r2SCAN-D4//ωB97X-D3(BJ) gives cleavage of the B(NH2)2–F bond in gas-phase BF(NH2)2 (remark: not checked against measurements) a bond dissociation energy at 0 K of 7.02 eV.

r2SCAN on r2SCAN+rVV10 geometries gives a surface Ge atom (bonded to H and 2 Ge, and to C of the adsorbate; 0.1 Å above the adsorbate-free surface's top heavy atom) beside reacted CF2 (inserted into a surface Ge-Si bond) on Si0.5Ge0.5(100)-2×1 with 1 ML of H (one on every dimer atom) (adsorption density 0.82 nm⁻²) (remark: one random arrangement of the alloy; other products may be lower) a Bader charge of Ge (ground state) of 0.64 e and a Bader charge of Ge (with the core hole, counting its charge) of 0.41 e.

r2SCAN + T-matrix and Boltzmann transport gives a Se_{C} center in 4H-silicon carbide in P63mc, #186 (4H, hexagonal carbon site, +2 charge state, defect density 1e20 cm⁻³, electron-phonon scattering neglected) (remark: this method missed its lab check on dopants that give free carriers) a mean phonon-defect scattering rate from the mass change alone (2 THz) of 0.47 ns⁻¹, a mean phonon-defect scattering rate from the mass change alone (3 THz) of 3.1 ns⁻¹, a mean phonon-defect scattering rate from the mass change alone (4 THz) of 15 ns⁻¹, a mean phonon-defect scattering rate from the mass change alone (6 THz) of 250 ns⁻¹, a mean phonon-defect scattering rate from the mass change alone (8 THz) of 110 ns⁻¹ and a mean phonon-defect scattering rate from the mass change alone (12 THz) of 65 ns⁻¹.

CCSD(T)//ωB97X-D3(BJ) predicts that gaseous C2F5Cl (name: chloropentafluoroethane) has a vertical ionization energy of 12.99 eV and an adiabatic ionization energy of 12.15 eV.

r2SCAN predicts that an In atom (bonded to 6 O; to 5 O without the defect; 2.63 Å from the defect) at interstitial H (charge +1; as a hydroxyl; nearest metals Ga at 2.4 Å, In at 2.6 Å, In at 2.7 Å, In at 3.0 Å and Ga at 3.3 Å) in amorphous 2:2:1 indium-gallium-zinc oxide (remark: not checked against measurements; a learned potential made the glass; includes a lasting rearrangement of the glass; without the cell's charged background, about 0.2 eV higher per unit of positive charge; with the core hole its sign may differ) has an initial-state In 1s binding-energy shift (relative to its element's mean in the defect-free film) of 0.46 eV and an initial-state In 1s binding-energy shift (relative to the same atom without the defect) of 0.13 eV.

ωB97M-V/SMD//B3LYP-D4 gives the aqueous cleavage of the Si-O bond of Si(OSiH3)(OH)2-OSiH3 (a cluster model of SiO2) by water (helped by HF) (3 further explicit waters, etchant at 1 mol/L, an alternative to the lowest path found, associative path) (remark: this method missed its lab check) a Gibbs energy barrier at 25 °C (largest rise from the reactants or any minimum reached first) of 90.6 kJ/mol.

PBEsol ΔSCF on r2SCAN+rVV10 geometries gives a surface Al atom (bonded to 4 O, and to N of the adsorbate; 1.7 Å below the adsorbate-free surface's top heavy atom) beside intact adsorbed SiMe3(NMe2) on amorphous Al2O3 with a surface OH density of 7.2 nm⁻² (adsorption density 0.90 nm⁻²) (remark: its lab check passed, but had no case like this; one small patch, and a learned potential made the glass; the surface is metastable, as it has a lower form; its calibration, in a metal, may not carry over) a core-level Al 2p3/2 binding energy (from the vacuum level of the adsorbate-free surface, calibrated to one measured line) of 79.60 eV.

transition-state theory on r2SCAN+rVV10 predicts that the reaction O-H* + SiHCl3 → O-SiHCl2* + HCl on a-Si2N2O with NH2, OH and NH surface densities of 1.7, 3.4 and 3.4 nm⁻² (lateral cell area 1.18 nm², under 10 Pa of gas) (remark: this method missed its lab check on sticking probabilities; includes a surface proton's move; its edge-sharing tetrahedra may be unusually reactive; one patch of a glass that a learned potential made; the adsorbed by-product has given its proton to another atom; the slab has a lower form) has a log10 of the net rate per site in s⁻¹, ignoring competing reactions (150 °C) of 1.2, a log10 of the net rate per site in s⁻¹, ignoring competing reactions (250 °C) of 0.6, a log10 of the net rate per site in s⁻¹, ignoring competing reactions (350 °C) of 0.3 and a log10 of the net rate per site in s⁻¹, ignoring competing reactions (450 °C) of 0.0.